Simulation summary

compound; system; method; enthalpy of mixing from the two-dimensional end members GaSe and GaS of the same structure type [meV/atom]
Ga4Se3S; isolated sheet; SevenNet-l3i5+D3(BJ) (machine-learned potential); 2.565